[r²SCAN on rescaled PBEsol geometries] Co in #194, cleavage through a sheet of Re on Co sites in the (0001) plane, rhenium sheet concentration 4.78/nm², equivalent to 1 in every 4 primitive planar cells, neutral supercell, split at an interlayer distance of 1.98 Å (remark: not checked against measurements): change in unrelaxed cleavage energy per Re atom with respect to the pristine crystal = 0.24 eV, maximum traction under rigid separation (estimated at the PBEsol peak-traction opening) = 35.3 GPa, relative change in peak traction with respect to the pure crystal, estimated at the PBEsol peak opening = 1.8 %